Simulation summary

| Formula | Space group | Theory | Result |
|---|---|---|---|
| UCo2P2 | P4/nmm | DFT (r2SCAN) | centroid of the occupied P 3p PDOS (EF = 0) -4.79 eV |
| SeSnTe2 | #63 | r2SCAN+rVV10 | centroid of the occupied Te 5p PDOS (EF = 0) -3.08 eV; number of 4p electrons per selenium atom in filled states 4.5; centroid of the occupied Se 4p PDOS (EF = 0) -3.01 eV |
| As2SeSn6Te3 | #12 | r2SCAN+rVV10 | centroid of the occupied Se 4p PDOS (EF = 0) -3.44 eV |
| La5Si2P2 | Cmce | r2SCAN+rVV10 | centroid of the occupied P 3p PDOS (EF = 0) -2.69 eV |
| CMn2PZr | #63 | DFT (r2SCAN) | centroid of the occupied P 3p PDOS (EF = 0) -5.04 eV |
| AsLa2Se | #166 | r2SCAN+rVV10 | centroid of the occupied As 4p PDOS (EF = 0) -2.61 eV; number of 4p electrons per selenium atom in filled states 4.5; centroid of the occupied Se 4p PDOS (EF = 0) -4.25 eV |
| KMnP2Se7 | #1 | r2SCAN+rVV10 | centroid of the occupied Se 4p PDOS (EF = 0) -2.97 eV |
| Cu3S8Sn3 | #166 | DFT (r2SCAN) | centroid of the occupied S 3p PDOS (EF = 0) -3.64 eV |